[vdW-DF-cx] ordered In0.5Ga0.5Sb0.25As0.75 in R3m, no. 160, neutral gallium antisite on the arsenic site (next to 3 Ga and 1 In), 32-atom supercell, referenced to the pure elements (remark: doubtful: it includes the strain energy of another functional's geometry): defect formation enthalpy ΔHf = 1.3 eV
[r2SCAN+D4] lithium thiophosphate in I-42m, no. 121, neutral phosphorus antisite on the sulfur site, 32-atom supercell, referenced to the pure elements (remark: doubtful: it includes the strain energy of another functional's geometry): defect formation enthalpy ΔHf = 2.8 eV
[DFT-PBE] Rb2S3 in Cmc21: calculated energy gap = 1.3 eV
[DFT-PBEsol] Ge2SiC in Pmm2, no. 25, carbon-site phosphorus, 25% P doping (remark: doubtful: the cells may differ in a second way, such as a distortion that only some of them made, so their differences needn't come from the stated change): density of states within about 0.4 eV of the Fermi energy = 0.191 states/eV per atom